First-principles data

With r2SCAN on HSE06 geometries, we obtain for an Au interstitial in α-quartz silicon dioxide (space group P3221) (charge +2, spin 1/2, about C2 symmetry, nucleus: Si with 4 O at 1.57 to 1.70 Å, 2.88 Å from the atom with the most spin, mean of 2 alike) a Voronoi spin population of the atom of -0.002 electrons.

Calculations on B on Si's site next to C on N's site in β-Si3N4 (space group P63/m) (charge -1, spin 1/2, on the N site with 3 Si at a mean 1.73 Å, about Cs symmetry, nucleus: Si with 4 N at 1.71 to 1.75 Å, 4.1 Å from the atom with the most spin, mean of 2 alike) with PBEsol on HSE06 geometries yield a Voronoi spin population of the atom of 0.002 electrons.

Calculations on a Mo interstitial in monoclinic hafnium dioxide (charge -3, spin 1/2, about C1 symmetry, nucleus: Hf with 7 O at 2.06 to 2.34 Å and 1 Mo at 2.73 Å, 2.73 Å from the atom with the most spin) with PBEsol on HSE06 geometries (remark: this charge is never the stable one) yield a Voronoi spin population of the atom of 0.044 electrons.

Calculations on substitutional Sn adjacent to a Fe interstitial in diamond cubic elemental silicon (space group Fd-3m) (charge +1, spin 3/2, about C2v symmetry, nucleus: Si with 4 Si at 2.35 to 2.36 Å, 4.55 Å from the atom with the most spin, mean of 2 alike) with r2SCAN on HSE06 geometries yield a Voronoi spin population of the atom of 0.005 electrons.

With DD-PBE0 on HSE06 geometries, we obtain for O on C's site next to interstitial F in 4H-SiC (space group P63mc) (4H polytype, charge 0, spin 1/2, on the quasi-cubic site of C, about Cs symmetry, nucleus: Si with 4 C at 1.88 to 1.89 Å, 5.0 Å from the atom with the most spin, mean of 2 alike) a Voronoi spin population of the atom of 0.007 electrons.